Formula & System & Theory & Remark & net growth per cycle (GPC) of Ir at 200 °C [atoms/nm²] & net growth per cycle (GPC) of Ir at 400 °C [atoms/nm²] \\
\hline
thermal atomic layer deposition of Ir on Ir(111) from Ir(CH$_2$CHCH$_2$)(CO)$_3$ and N$_2$H$_4$, with Ir(CH$_2$CHCH$_2$)(CO)$_3$ dosed first & doses: 10 Pa for 2 s then 100 Pa for 10 s, with 5 s purges & a mean-field microkinetic model on r2SCAN+rVV10//rev-vdW-DF2 (worse than guessing on published processes) & this model missed its lab check; the model has no sink for the precursor's carbon, so any that stays limits growth; unlimited, CVD-like growth from an endless supply of gas, with solid C favoured & 110 & 220 \\